{"formula": "clean Ir(111)", "case": "C atom (bonded to H, C and N, and to Ir of the surface; one of 2 alike) of intact adsorbed pyrrole, θ = 0.98 nm⁻²", "xc": "r²SCAN on r²SCAN+rVV10 geometries", "Bader effective charge of carbon in the ground state [e]": 0.17, "Bader charge of C with the core hole (hole charge included) [e]": -0.79, "ΔN_Bader of the adsorbate (core-hole state minus ground state, overestimates charge transfer)": 0.86}
{"formula": "dried a-SiO2 with strained, exposed Si atoms and 1.4 free OH groups per nm²", "case": "C atom (in CH3; bonded to 3 H, and to Si of the surface) of reacted InMe3 (split into C2H6In (on O) and CH3 (on Si)), θ = 0.69 nm⁻²", "xc": "r²SCAN on r²SCAN+rVV10 geometries", "remark": "one small patch, and a learned potential made the glass; the surface is metastable, as it has a lower form; other products may be lower", "Bader effective charge of carbon in the ground state [e]": -0.81, "Bader charge of C with the core hole (hole charge included) [e]": -1.41, "ΔN_Bader of the adsorbate (core-hole state minus ground state, overestimates charge transfer)": 0.20}
{"formula": "bare Ru(0001)", "case": "C atom (bonded to 3 H and Si; one of 3 alike) of intact adsorbed trimethyl(pyrrolidino)silane, coverage 0.99 per nm²", "xc": "r²SCAN on r²SCAN+rVV10 geometries", "Bader effective charge of carbon in the ground state [e]": -0.64, "max–min spread in initial-state C 1s chemical shifts among like atoms [eV]": 0.13}
{"formula": "a-HfO2 functionalized with OH at 6.7 groups/nm²", "case": "C atom (bonded to 3 H and Si; one of 3 alike) of intact adsorbed SiHMe3, θ = 0.84 nm⁻²", "xc": "r²SCAN on r²SCAN+rVV10 geometries", "remark": "one small patch, and a learned potential made the glass", "Bader effective charge of carbon in the ground state [e]": -0.68, "Bader charge of C with the core hole (hole charge included) [e]": -1.41, "ΔN_Bader of the adsorbate (core-hole state minus ground state, overestimates charge transfer)": 0.09, "max–min spread in initial-state C 1s chemical shifts among like atoms [eV]": 0.42}
{"formula": "hydroxylated α-Al2O3(0001) surface with 15.3 bridging OH groups per nm²", "case": "C atom (bonded to 2 O and C) of intact adsorbed CF3COOH, θ = 0.73 nm⁻²", "xc": "r²SCAN on r²SCAN+rVV10 geometries", "remark": "partly dissociated, with a bond stretched by over 18%; less sure, as electrons probably drifted into a level that the hole pulls down", "Bader charge of C with the core hole (hole charge included) [e]": 0.58, "ΔN_Bader of the adsorbate (core-hole state minus ground state, overestimates charge transfer)": 0.19}
{"formula": "Cl–Si(100)(2×1) with one Si–Cl bond per dimer atom", "case": "C atom (in C4H10Al; bonded to 2 H, C and Al; one of 2 alike) of reacted AlEt3 (split into C4H10AlCl (with Cl from the slab, with no bond to the surface) and C2H5 (on Si)), θ = 0.85 nm⁻²", "xc": "r²SCAN on r²SCAN+rVV10 geometries", "remark": "other products may be lower", "Bader effective charge of carbon in the ground state [e]": -0.69, "Bader charge of C with the core hole (hole charge included) [e]": -1.37, "ΔN_Bader of the adsorbate (core-hole state minus ground state, overestimates charge transfer)": 0.13, "max–min spread in initial-state C 1s chemical shifts among like atoms [eV]": 0.10}
{"formula": "Mo(110) with half a monolayer of O adsorbed at three-fold hollows in a (2×1) pattern", "case": "C atom (in C3H9Si; bonded to 3 H and Si; one of 3 alike) of reacted SiMe3(OEt) (split into C3H9Si (on O) and C2H5O (on Mo)), θ = 0.89 nm⁻²", "xc": "r²SCAN on r²SCAN+rVV10 geometries", "remark": "other products may be lower", "Bader effective charge of carbon in the ground state [e]": -0.75, "Bader charge of C with the core hole (hole charge included) [e]": -1.43, "ΔN_Bader of the adsorbate (core-hole state minus ground state, overestimates charge transfer)": 0.26, "max–min spread in initial-state C 1s chemical shifts among like atoms [eV]": 0.09}
{"formula": "a-Si3N4 with 4.3 NH2/nm² and 4.3 NH/nm²", "case": "C atom (in C9H10O2Ru; bonded to H, 2 C and Ru; one of 5 alike) of reacted RuCpEt(CO)2 (inserted into a surface Si-N bond), θ = 0.86 nm⁻²", "xc": "r²SCAN on r²SCAN+rVV10 geometries", "remark": "one small patch, and a learned potential made the glass; the surface is metastable, as it has a lower form; other products may be lower", "Bader effective charge of carbon in the ground state [e]": -0.22, "Bader charge of C with the core hole (hole charge included) [e]": -1.25, "ΔN_Bader of the adsorbate (core-hole state minus ground state, overestimates charge transfer)": 0.13, "max–min spread in initial-state C 1s chemical shifts among like atoms [eV]": 0.19}